Task: estimate the N12 result for AlOsNbMg in F$\bar{4}$3m.
Answer: polycrystalline shear modulus in the Voigt-Reuss-Hill approximation 77.31 GPa, polycrystalline Young's modulus (Hill) 202.2 GPa, elastic stiffness constant C$_{11}$ 233.9 GPa, elastic stiffness constant C$_{12}$ 146.4 GPa and elastic stiffness constant C$_{44}$ 113.1 GPa

Task: estimate the DFT (PBEsol) result for TlHg$_2$LiSe$_4$ in I$\bar{4}$2m.
Answer: polycrystalline shear modulus in the Voigt-Reuss-Hill approximation 11.93 GPa, polycrystalline Young's modulus (Hill) 32.42 GPa, elastic stiffness constant C$_{11}$ 45.60 GPa, elastic stiffness constant C$_{12}$ 34.03 GPa, elastic stiffness constant C$_{13}$ 33.96 GPa and elastic stiffness constant C$_{33}$ 49.73 GPa

Task: estimate the PET-OMat-S (machine-learned potential) result for ilmenite-type TiZnO$_3$.
Answer: polycrystalline shear modulus in the Voigt-Reuss-Hill approximation 46.06 GPa, polycrystalline Young's modulus (Hill) 126.6 GPa, elastic stiffness constant C$_{11}$ 305.4 GPa, elastic stiffness constant C$_{12}$ 152.3 GPa, elastic stiffness constant C$_{13}$ 102.7 GPa and elastic stiffness constant C$_{33}$ 224.9 GPa

Q: What does PET-OMat-S (machine-learned potential) give for AlScMg$_2$ in I4/mmm?
A: The polycrystalline shear modulus in the Voigt-Reuss-Hill approximation is 33.07 GPa, the polycrystalline Young's modulus (Hill) is 82.05 GPa, the elastic stiffness constant C$_{11}$ is 92.07 GPa, the elastic stiffness constant C$_{12}$ is 21.65 GPa, the elastic stiffness constant C$_{13}$ is 43.94 GPa and the elastic stiffness constant C$_{33}$ is 71.13 GPa.

Task: estimate the PET-OMat-S (machine-learned potential) result for AgCoLa$_2$ in P2$_1$/m (remark: doubtful: it relaxed to a cell whose proportions differ from the given one's by over 8%).
Answer: polycrystalline shear modulus in the Voigt-Reuss-Hill approximation 8.64 GPa, polycrystalline Young's modulus (Hill) 24.38 GPa, Poisson's ratio ν$_H$ in the Hill approximation 0.411, longitudinal wave velocity of the polycrystalline aggregate 2.824 km/s, transverse elastic wave velocity in the polycrystal 1.099 km/s and Debye temperature from elastic wave velocities 125.5 K

Task: estimate the MACE-MPA-0 (machine-learned potential) result for ZrCrNb2C4 in C2/m.
Answer: polycrystalline shear modulus in the Voigt-Reuss-Hill approximation 150.8 GPa, polycrystalline Young's modulus (Hill) 380.1 GPa, Poisson's ratio ν$_H$ in the Hill approximation 0.261, longitudinal wave velocity of the polycrystalline aggregate 8.154 km/s, transverse elastic wave velocity in the polycrystal 4.639 km/s and Debye temperature from elastic wave velocities 686.8 K

Task: estimate the PET-OMat-S (machine-learned potential) result for Zn$_3$Cd$_2$MgTe$_6$ in Pmm2.
Answer: polycrystalline shear modulus in the Voigt-Reuss-Hill approximation 16.87 GPa, polycrystalline Young's modulus (Hill) 44.13 GPa, Poisson's ratio ν$_H$ in the Hill approximation 0.308, longitudinal wave velocity of the polycrystalline aggregate 3.436 km/s, transverse elastic wave velocity in the polycrystal 1.810 km/s and Debye temperature from elastic wave velocities 188.7 K

Task: estimate the DFT (PBEsol) result for NiP2 in Pa-3 (on the lattice of PtP2) (remark: doubtful: differences from other cells or methods may come from unequal k-meshes, smearings or other settings).
Answer: polycrystalline shear modulus in the Voigt-Reuss-Hill approximation 73.18 GPa, polycrystalline Young's modulus (Hill) 161.8 GPa, elastic stiffness constant C$_{11}$ 206.9 GPa, elastic stiffness constant C$_{12}$ -0.89 GPa and elastic stiffness constant C$_{44}$ 57.70 GPa

Q: What does MEAM (force field) give for TiNi7 in P-6m2?
A: The polycrystalline shear modulus in the Voigt-Reuss-Hill approximation is 73.98 GPa, the polycrystalline Young's modulus (Hill) is 193.4 GPa, the elastic stiffness constant C$_{11}$ is 259.9 GPa, the elastic stiffness constant C$_{12}$ is 130.5 GPa, the elastic stiffness constant C$_{13}$ is 105.9 GPa and the elastic stiffness constant C$_{33}$ is 300.6 GPa.

Task: estimate the SevenNet-0 (machine-learned potential) result for AuLuOS in Cmme.
Answer: polycrystalline shear modulus in the Voigt-Reuss-Hill approximation 27.07 GPa, polycrystalline Young's modulus (Hill) 74.06 GPa, Poisson's ratio ν$_H$ in the Hill approximation 0.368, longitudinal wave velocity of the polycrystalline aggregate 3.562 km/s, transverse elastic wave velocity in the polycrystal 1.629 km/s and Debye temperature from elastic wave velocities 212.2 K

Q: What does PET-MAD-S 1.6+D3(BJ) (machine-learned potential) give for HgB2C8N8 in P-3m1?
A: The polycrystalline shear modulus in the Voigt-Reuss-Hill approximation is 5.55 GPa, the polycrystalline Young's modulus (Hill) is 14.51 GPa, the elastic stiffness constant C$_{11}$ is 24.54 GPa, the elastic stiffness constant C$_{12}$ is 9.80 GPa, the elastic stiffness constant C$_{13}$ is 5.59 GPa and the elastic stiffness constant C$_{33}$ is 22.46 GPa.

Task: estimate the SevenNet-l3i5+D3(BJ) (machine-learned potential) result for AgSr$_2$O$_2$Cl in R$\bar{3}$m.
Answer: polycrystalline shear modulus in the Voigt-Reuss-Hill approximation 17.06 GPa, polycrystalline Young's modulus (Hill) 46.50 GPa, elastic stiffness constant C$_{11}$ 82.70 GPa, elastic stiffness constant C$_{12}$ 45.29 GPa, elastic stiffness constant C$_{13}$ 38.94 GPa and elastic stiffness constant C$_{33}$ 97.04 GPa